Simulation summary

compound	symmetry	functional	magnetic moment [Bohr magnetons per atom]
orthorhombic Na₂NiS₂	Ibam	r2SCAN+rVV10	0.00
Ni2NbAl	Fm-3m	GGA-PBE	0.00
BeGeP2	I-42d	r²SCAN	0.00
hexagonal Rb₃Zr₂Cl₉	P6₃/mmc	r2SCAN+rVV10	0.00
triclinic Na₃Mn₂AuO₆	P-1	r2SCAN+U+rVV10	0.00
cubic NaMgF₃	Pm-3m	r²SCAN	0.00
CaMg2In2N4	P-3m1	r²SCAN	0.00
rhombohedral SrLaNi₂O₆	R32	r²SCAN	0.10
LiNbO3-type LiOsO3	R3c	r2SCAN+rVV10	0.00
monoclinic CsBiCl₆	C2/c	GGA-PBE	0.00
NaLi3Pt2Bi2	Amm2	r²SCAN	0.00
orthorhombic NaLi₅B₂N₄	Cmmm	r²SCAN	0.00